r2SCAN+D3(BJ) gives a sheet of WReS4 (C2/m) (1 layer) an enthalpy of formation of -0.60 eV per atom.

PBE+D3(BJ) predicts that In$_{9}$Al$_{2}$GaTe$_{3}$Se$_{9}$ (P31m, no. 157) has an enthalpy of formation of -0.43 eV per atom.